DFT results

With transition-state theory on rev-vdW-DF2//r2SCAN+rVV10 (no better than guessing on published processes), we obtain for the initial uptake of RuO4 with no inhibitor on bare Ru(0001) versus amorphous SiO2 with 4.1 F per nm² (10 Pa precursor partial pressure) (remark: this method missed its lab check on sticking probabilities; first steps on ideal surfaces, not a film's selectivity; one patch of a glass that a learned potential made; the limits are for a further step that takes 1 s or no time; the slab has a lower form; this approach missed its lab check on selectivity; uptake on Ru(0001) may be too high; uptake on fluorinated SiO2 may be too high) a lower limit of log10 of the uptake rate on Ru(0001) over that on fluorinated SiO2 (150 °C) of 12.4, a lower limit of log10 of the uptake rate on Ru(0001) over that on fluorinated SiO2 (250 °C) of 10.8, a lower limit of log10 of the uptake rate on Ru(0001) over that on fluorinated SiO2 (350 °C) of 9.7, a upper limit of log10 of the uptake rate on Ru(0001) over that on fluorinated SiO2 (150 °C) of 25.1, a upper limit of log10 of the uptake rate on Ru(0001) over that on fluorinated SiO2 (250 °C) of 23.5 and a upper limit of log10 of the uptake rate on Ru(0001) over that on fluorinated SiO2 (350 °C) of 22.4.